DFT results

According to r2SCAN+U+rVV10, orthorhombic Br6 Re1 V1 in Pnnm has a magnetization M of 0.00 μB per atom. At the r2SCAN level, triclinic Al2 F4 O5 Si2 in P1 shows a magnetization M of 0.00 μB per atom. According to r2SCAN+rVV10, trigonal Cl2 Gd2 Ge1 in P-3m1 has a magnetization M of 0.00 μB per atom. According to r2SCAN, trigonal Ru1 Sn2 Zr6 in P-3m1 has a magnetization M of 0.00 μB per atom.